tungsten molybdenum chromium carbide (W4Mo3CrC8) (No. 38), neutral missing molybdenum atom (site 2 of 3), 32-atom cell
functional: r²SCAN
mean outward NN displacement Δr around the defect: 0.099 angstrom
largest host-atom relaxation distance: 0.115 angstrom